First-principles data

the learned potential PET-OMATPES, at its own relaxed structure and not DFT's gives NiMoO4 (space group R-3) a volume in a learned potential, at its own relaxed structure of 13.43 Å³ per atom, a formation energy in a learned potential, at its own relaxed structures of -1.749 eV per atom and an energy above rivals in a learned potential, at its own relaxed structures of 71 meV per atom. In the lab, NiMoO4 (C2/m) shows a formation enthalpy of -251.3 kcal/mol, or -1.816 eV/atom (298 K).
G₀W₀@HSE06 with spin-orbit coupling gives GaGe14As (space group F-43m) (start: HSE06) a margin of the class by G0W0 of 0.28 eV, an inversion energy by G0W0 (negative if inverted) of -0.64 eV and a lasting inversion energy by G0W0 of -0.28 eV.
r2SCAN gives Ba3Zn3N4 (space group C2) a volume of 22.2 Å³ per atom.
r2SCAN gives MnAlSi2 (space group Pnma) a volume of 13.2 Å³ per atom.